Computed values

r2SCAN gives a neutral Ag-on-Sn antisite defect (Ag(Sn)) (site 1 of 2) in Ag12GaSn3 [P4/mmm, no. 123] (32-atom host supercell) a density of states within about 0.4 eV of the Fermi level of 0.297 states/eV per atom.
MACE-MPA-0 (machine-learned potential) gives TiW2CrN2 [P4mm, no. 99] a lowest optical phonon at the zone centre (negative if imaginary) of 75.75 cm⁻¹.
HSE06 predicts that Ba3LaIn4 [P4/mmm, no. 123] has a density of states within about 0.4 eV of the Fermi level of 0.587 states/eV per atom.
r2SCAN gives the (001) surface of ScSbTe [Pnma] (14.5 Å film) a calculated smallest direct gap of 0.404 eV.
r2SCAN gives Fe replacing Pb (Fe(Pb)) in lead dioxide (PbO2) [Pnma, no. 62] (1/8 substitution) a lattice constant a of 8.078 Å, a lattice constant b of 3.495 Å, a lattice constant c of 5.616 Å, a mean distance from the doped site to its 7 nearest neighbours of 2.057 Å and a change in volume per atom of -1.075 %.
r2SCAN predicts that CaPdAl2Ge [Fmm2, no. 42] has a bulk modulus of 87 GPa.
SCAN+rVV10 predicts that Sb3As5Te6 [Pm, no. 6] (remark: doubtful: it relaxed to a cell whose proportions differ from the given one's by over 8%) has a volume of 27 Å³ per atom.
HSE12s gives a neutral Si vacancy defect (v(Si)) in MoIrSi [Pnma, no. 62] (24-atom host supercell) a density of states within about 0.4 eV of the Fermi level of 0.481 states/eV per atom.
r2SCAN gives a neutral Ge interstitial in Sr3GeO [Imma] (30-atom cell, from the pure elements) a defect formation energy of 1.4 eV.
PBEsol predicts that O replacing N (O(N)) (next to 3 Al and 1 Sc) in ScGaAlN3 [P63mc, no. 186] (1/18 substitution) (remark: doubtful: the moment doesn't fit the electron count, so bands are partly filled on this k-mesh) has a net spin moment of the cell of 0.873 μB and a largest spin moment on one atom of 0.086 μB.
r2SCAN+D3(BJ) predicts that a 2D sheet of SrH2S2 [P-3m1, no. 164] (4L) has a cleavage energy of 0.3 J/m².
HSE06+D3 predicts that a sheet of InGa3Se3S [Pm] (1 layer) has a cleavage energy of 0.2 J/m².